Calculated properties

LaIrGe3 (I4mm), (100) surface, 8.9 Å film | DFT (r2SCAN) | density of states within about 0.2 eV of the Fermi level 0.436 states/eV per atom
monoclinic S2 Se2 Sn1 Zr1 (No. 6), 2D form, 3-layer slab | PBE+D3(BJ) | density of states within about 0.2 eV of the Fermi level 0.170 states/eV per atom